Simulation summary

At the AM05+SOC level, 1T-TiSe$_2$ (P-3m1) shows a density of states within about 0.2 eV of the Fermi level of 0.335 states/eV per atom. According to rMS-RPBEl, TiV6Ga (Amm2) (on the lattice of TiNb6Ga) has a density of states within about 0.2 eV of the Fermi level of 1.488 states/eV per atom. At the PBEsol level, the Co-Pt-Pd compound CoPt$_2$Pd$_2$ (I4mm) shows a density of states within about 0.2 eV of the Fermi level of 1.295 states/eV per atom, a spin polarisation near the Fermi level of -22.89 %, a shear modulus (Hill average) of 90.97 GPa, a Young's modulus (Hill average) of 242.2 GPa, an elastic constant C11 of 419.6 GPa and an elastic constant C12 of 120.8 GPa. According to r2SCAN, the Sr-Pd-Cu compound Sr$_2$PdCu (R3m) has a density of states within about 0.2 eV of the Fermi level of 0.652 states/eV per atom and a mean Fermi velocity of 4.925 10⁵ m/s. According to WC, silver yttrium scandium carbide (AgY$_2$ScC) (P4/mmm) (in the MgY$_2$ScC lattice) has a density of states within about 0.2 eV of the Fermi level of 1.174 states/eV per atom. At the TASK level, WTi$_2$S$_5$Te (P3m1) shows a density of states within about 0.2 eV of the Fermi level of 0.456 states/eV per atom, a spin polarisation near the Fermi level of 61.28 % and a largest spin moment on one atom of 0.570 μB. At the r2SCAN+SOC level, the Ru-Ir compound Ru$_5$Ir (P-62m) (remark: doubtful) shows a density of states within about 0.2 eV of the Fermi level of 0.759 states/eV per atom. According to r2SCAN+D4, HgBiOTe (Cmme) (under an applied pressure of 1.5 GPa) has a density of states within about 0.2 eV of the Fermi level of 0.609 states/eV per atom. At the MGGAC level, ZrTi2AgN (P4/mmm) (uniaxial [110] strain of +1%) shows a density of states within about 0.2 eV of the Fermi level of 0.775 states/eV per atom. At the r2SCAN+SOC level, NbMoAg2Al4 (P-4m2) (in the unit cell of NbMoCu2Al4) shows a density of states within about 0.2 eV of the Fermi level of 0.579 states/eV per atom. According to SG4, TiNbGeC (P63mc) has a density of states within about 0.2 eV of the Fermi level of 0.488 states/eV per atom. At the PBEsol level, the Ta-Ru-Rh-Al compound TaRuRhAl (I-4m2) shows a density of states within about 0.2 eV of the Fermi level of 0.329 states/eV per atom, a mean Fermi velocity of 5.664 10⁵ m/s, a shear modulus (Hill average) of 101.8 GPa, a Young's modulus (Hill average) of 268.4 GPa, an elastic constant C11 of 348.5 GPa and an elastic constant C12 of 189.6 GPa. According to r2SCAN, the Ba-Sr-Au-Zn compound BaSrAuZn (R3m) has a density of states within about 0.2 eV of the Fermi level of 0.854 states/eV per atom, a mean Fermi velocity of 3.794 10⁵ m/s, a Drude plasma energy (mean over directions) of 3.582 eV, a Drude plasma energy (in the basal plane) of 3.726 eV, a Drude plasma energy (along c) of 3.275 eV and a resistivity times mean free path, ρλ (mean over directions) of 18.27 10⁻¹⁶ Ω m². At the BEEF-vdW level, HfPdCuSi2 (I-4m2) shows a density of states within about 0.2 eV of the Fermi level of 0.278 states/eV per atom. At the HISS level, the Mg-Sc-Cu compound MgScCu$_4$ (F-43m) shows a density of states within about 0.2 eV of the Fermi level of 0.403 states/eV per atom, a shear modulus (Hill average) of 54.62 GPa, a Young's modulus (Hill average) of 137.9 GPa, an elastic constant C11 of 156.7 GPa, an elastic constant C12 of 66.63 GPa and an elastic constant C44 of 62.13 GPa. At the PBEsol+SOC level, the Mo-Au-Al compound MoAu$_6$Al (P4/mmm) (remark: not the ground state; doubtful: the run may have ended in a false, metastable or unconverged electronic or spin state) shows a density of states within about 0.2 eV of the Fermi level of 0.902 states/eV per atom and a largest spin moment on one atom of 0.004 μB. According to r2SCAN, TaCu2Al (P4/mmm) has a density of states within about 0.2 eV of the Fermi level of 0.443 states/eV per atom, a mean Fermi velocity of 6.451 10⁵ m/s, a shear modulus (Hill average) of 75.15 GPa, a Young's modulus (Hill average) of 196.3 GPa, an elastic constant C11 of 231.9 GPa and an elastic constant C12 of 142.8 GPa. At the rVV10 level, La3N2 (R-3m) shows a density of states within about 0.2 eV of the Fermi level of 0.759 states/eV per atom, a shear modulus (Hill average) of 11.96 GPa, a Young's modulus (Hill average) of 33.47 GPa, an elastic constant C11 of 113.9 GPa, an elastic constant C12 of 46.94 GPa and an elastic constant C13 of 22.47 GPa. At the r2SCAN level, cobalt nickel zinc germanide (CoNiZnGe) (I-4m2) shows a density of states within about 0.2 eV of the Fermi level of 0.530 states/eV per atom and a mean Fermi velocity of 4.389 10⁵ m/s. According to PBEsol, the Cd-Pd-Au compound CdPdAu$_6$ (I4/mmm) (remark: doubtful) has a density of states within about 0.2 eV of the Fermi level of 0.306 states/eV per atom. According to OFR2, Mo$_2$BP (P6$_3$/mmc) has a density of states within about 0.2 eV of the Fermi level of 0.598 states/eV per atom. According to revTPSS, yttrium nickel carbide (YNiC$_2$) (Amm2) has a density of states within about 0.2 eV of the Fermi level of 0.317 states/eV per atom and a mean Fermi velocity of 3.576 10⁵ m/s. According to rVV10, zinc thallium fluoride (ZnTlF$_6$) (P-1) (remark: doubtful: it relaxed to a cell whose proportions differ from the given one's by over 8%) has a density of states within about 0.2 eV of the Fermi level of 1.024 states/eV per atom, a shear modulus (Hill average) of 15.67 GPa, a Young's modulus (Hill average) of 39.69 GPa and a Poisson's ratio (Hill average) of 0.267. At the LDA (VWN) level, the Ag-Cu-Al compound Ag$_3$CuAl$_2$ (P3m1) shows a density of states within about 0.2 eV of the Fermi level of 0.282 states/eV per atom. At the TM level, CuZrSn (P63mc) shows a density of states within about 0.2 eV of the Fermi level of 0.412 states/eV per atom. According to HSE06, barium silicide (BaSi$_2$) (P6$_3$mc) has a density of states within about 0.2 eV of the Fermi level of 0.126 states/eV per atom. At the WC level, tantalum indium sulfide (TaInS$_2$) (P-6m2) (uniaxially strained by +1.2% along [0001]) shows a density of states within about 0.2 eV of the Fermi level of 0.338 states/eV per atom, a mean Fermi velocity of 5.123 10⁵ m/s, an energy relative to the unstrained cell of 1.397 meV/atom and a uniaxial stress, positive in tension of 1.477 GPa. According to HSEsol+SOC, tin lead silicide (SnPbSi) (P-3m1) has a density of states within about 0.2 eV of the Fermi level of 0.135 states/eV per atom. According to SCAN, TiAg2In (P4mm) has a density of states within about 0.2 eV of the Fermi level of 0.649 states/eV per atom and a mean Fermi velocity of 3.894 10⁵ m/s. At the LDA level, the Ba-Pt-Al compound BaPtAl$_3$ (I4mm) (in the BaPtSi$_3$ lattice) shows a density of states within about 0.2 eV of the Fermi level of 0.621 states/eV per atom. According to r2SCAN, YTaAs (I4/mmm) has a density of states within about 0.2 eV of the Fermi level of 0.562 states/eV per atom. According to r2SCAN, the Co-Al compound Co$_3$Al (Fm-3m) has a density of states within about 0.2 eV of the Fermi level of 0.708 states/eV per atom, a mean Fermi velocity of 3.645 10⁵ m/s, a spin polarisation near the Fermi level of -57.57 % and a largest spin moment on one atom of 2.077 μB.